Calculated properties

Task: estimate the DFT (r2SCAN) result for ordered In0.75Al0.25Sb(100) in C2/m, #12 (21.0-Å-thick slab).
Answer: surface energy 0.5 J m-2

Q: What does DFT (PBEsol) give for SrPt2In2(010) in C2/m, #12 (8.8-Å-thick slab)?
A: The surface energy is 1.0 J m-2.